First-principles data

## Mo(CO)6* → Mo(CO)5* + CO* on Mo(110) precovered with 11.4 O atoms/nm², surface cell area 1.75 nm²
RPBE//rev-vdW-DF2 results
remark: the layer has a lower arrangement that the search missed; the layer rearranges into a higher form than its reference, and a lower one may exist
ETS relative to the gas-phase reactant: 2.24 eV
TS energy shift, covered minus clean surface, gas-referenced: 4.37 eV

## the reaction Ru(PhEt)(chd)* → Ru(cyclo[CH2CHCHCHCHCH])(PhEt)* + H* on Ru(0001), PhEt: ethylbenzene, chd: 1,3-cyclohexadiene
RPBE//rev-vdW-DF2 results
ETS relative to the gas-phase reactant: 0.90 eV

## surface reaction N2H4(ads) → 2 NH2(ads) on Rh(111) with 1.3 preadsorbed acetylacetonate ligands per nm², 1.57 nm² cell, acac: acetylacetonate
RPBE//rev-vdW-DF2 results
remark: any barrier to entering the layer is left out
ETS relative to the gas-phase reactant: -0.30 eV